Computed values

crystal	system	theory	remark	thermochemical threshold at 0 K [eV]
gas-phase dissociative ionization e⁻ + WHEt5 → WHEt4⁺ (rearranged) + C2H5 + 2 e⁻	-	PBE0-D3(BJ)//ωB97X-D3(BJ)	not checked against measurements; a ground state's spin is unsure	7.47
gas-phase dissociative ionization e⁻ + BF3(py) → BF2(py)⁺ + F + 2 e⁻	py: pyridine	CCSD(T)//ωB97X-D3(BJ)	not checked against measurements	11.80
gas-phase dissociative ionization e⁻ + GaMe3(py) → GaMe3⁺ + pyridine + 2 e⁻	py: pyridine	PBE0-D3(BJ)//ωB97X-D3(BJ)	not checked against measurements	9.21
gas-phase dissociative electron attachment e⁻ + B(NH2)(NHtBu)2 → B(NHtBu)2⁻ + NH2	-	ωB97M-V//ωB97X-D3(BJ)	not checked against measurements	5.01